Simulation summary

[HSEsol] monoclinic C5Cl3MnO5Sn in P21/c, no. 14: electron effective mass m* = 1.65 m_e
[DFT (PBEsol)] rhombohedral Co-Sn-Ag-In compound Co3Sn2AgIn2 in R3m, no. 160: net magnetic moment μ = 0.13 μB/atom
[DFT (r2SCAN)] cubic BaNi4InO7 (barium nickel indium oxide) in F-43m, no. 216: cell volume per atom = 12.7 Å³/atom
[TPSS] cubic Hf4GaO8 (hafnium gallium oxide) in F-43m, no. 216: density of states within about 0.4 eV of the Fermi energy = 0.230 states/eV per atom
[DFT (r2SCAN)] tetragonal Au-In-Pb compound Au2In4Pb in I4mm, no. 107: density = 10.46 g/cm3, mean nearest-neighbor separation = 3.041 angstrom, a-axis lattice constant = 3.380 angstrom, c = 29.46 angstrom, mean distance between the lead site and the 13 closest atoms = 3.401 angstrom
[optB88-vdW] rhombohedral Pd-Ni-Ag-In compound Pd3Ni2AgIn2 in R3m, no. 160 (remark: doubtful: it includes the strain energy of another functional's geometry): formation enthalpy = -0.17 eV/atom
[DFT (PBEsol)] Cr7Se8 in C2/m: formation enthalpy = -0.34 eV/atom
[DFT (PBEsol)] monoclinic Rb2LaBiTe4 (rubidium lanthanum bismuth telluride) in P2/m, no. 10, at 1 GPa: cell volume per atom = 37.5 Å³/atom
[TASK] orthorhombic Bi2S2Se in Pnnm, no. 58: orientationally averaged effective hole mass (harmonic average) = 0.248 m_e
[TM] LaBi in P4/mmm, at 6 GPa: cell volume per atom = 28.7 Å³/atom
[SCAN] tetragonal PtO (platinum oxide) in P42/m, no. 84: calculated band gap Eg = 0.00 eV [experiment: PtO (phase not stated): band gap = 1.3 eV (anodic passive film on the metal)]
[DFT (r2SCAN)] Co3Ni3Cu in Cm, on the lattice of Co3Pt3Cu: net magnetic moment μ = 1.18 μB/atom
[hybrid DFT (HSE06)] tetragonal Fe-Co-Mn-Ni compound Fe6Co2MnNi in P4mm, no. 99 (remark: doubtful: the cell isn't fully relaxed): density of states within about 0.2 eV of the Fermi energy = 0.298 states/eV per atom, spin polarisation in the vicinity of the Fermi level = -23.07 %, largest atomic spin magnetic moment = 3.591 μB
[HSE06+D3] GaBN2 in P-6m2: electron effective mass m* = 0.81 m_e
[DFT (r2SCAN)] orthorhombic Zr-Co-Ni compound Zr2CoNi in Amm2, no. 38: d_max from Zr to its first coordination shell = 2.771 angstrom
[HISS+SOC] tetragonal Cu9In2Ge (copper indium germanide) in P4/mmm, no. 123, biaxially strained by +1% in the (110) plane: cell volume per atom = 13.8 Å³/atom
[PET-MAD-S 1.6 (machine-learned potential)] hexagonal NaAuS (sodium gold sulfide) in P63/mmc, no. 194 (remark: doubtful: the cell is unstable against strain in DFT): stiffness matrix element C11 = 95.08 GPa, stiffness matrix element C12 = 97.85 GPa, stiffness matrix element C13 = 16.50 GPa, stiffness matrix element C33 = 42.56 GPa, stiffness matrix element C44 = 9.62 GPa
[DFT (PBEsol)] hexagonal ordered Ta0.5Nb0.5Co2 in P63mc, no. 186: net magnetic moment μ = 0.15 μB/atom
[DFT (PBEsol)] tetragonal Ir-Cu-Zn-Ga compound Ir4CuZnGa2 in P4/mmm, no. 123: formation enthalpy = -0.23 eV/atom
[optPBE-vdW] AlB2-type NbB2 in P6/mmm, no. 191: density of states within about 0.2 eV of the Fermi energy = 0.371 states/eV per atom, Fermi velocity averaged over the Fermi surface = 7.804 10⁵ m/s
[PET-OMat-S (machine-learned potential)] triclinic Cu2ZnPbS2Se2 in P1, no. 1: cell volume per atom = 22.8 Å³/atom
[GAM] tetragonal ordered Hg0.2Zn0.8S0.2Se0.8 in I-4m2, no. 119: formation enthalpy = -0.45 eV/atom
[DFT (PBEsol)] tetragonal Mn2Cu9Sb (manganese copper antimonide) in P4/mmm, no. 123: cell volume per atom = 12.7 Å³/atom
[SevenNet-l3i5+D3(BJ) (machine-learned potential)] triclinic ordered Mg0.75Zn0.25Ge0.5Si0.5O3 in P1, no. 1: formation enthalpy = -2.39 eV/atom
[MACE-MPA-0 (machine-learned potential)] triclinic CaAg2PbSSe3 in P1, no. 1: formation enthalpy = -0.57 eV/atom
[PET-OMAD-S (machine-learned potential)] orthorhombic BeHgGe2As4 in Ama2, no. 40: polycrystalline transverse sound velocity = 2.363 km s⁻¹, elastic-constant Debye temperature TD = 278.8 K
[hybrid DFT (HSE06)] cubic Hf-Pt compound Hf3Pt in Pm-3n, no. 223: density of states within about 0.2 eV of the Fermi energy = 0.836 states/eV per atom
[PBE0] trigonal LaOsSbO6 in P312, no. 149: net magnetic moment μ = 0.22 μB/atom
[OFR2] tetragonal Cu4Si (copper silicide) in I4/m, no. 87, -0.5% uniaxial strain parallel to [110]: density of states within about 0.2 eV of the Fermi energy = 0.259 states/eV per atom
[DFT (r2SCAN)] hexagonal BaCo2Si (barium cobalt silicide) in P63/mmc, no. 194, biaxially strained by -1.2% in the (0001) plane (remark: doubtful): orbital moment m_orb of the most strongly magnetic element = 0.052 μB, E_strained − E_unstrained = 5.351 meV atom⁻¹, mean in-plane stress (negative in compression) = -3.465 GPa
[hybrid DFT (HSE06)] Co4Ni5Pt in Amm2: calculated band gap Eg = 0.00 eV
[hybrid DFT (HSE06)] rhombohedral Zn2HfPbO6 (zinc hafnium lead oxide) in R3, no. 146: calculated Eg^dir = 2.562 eV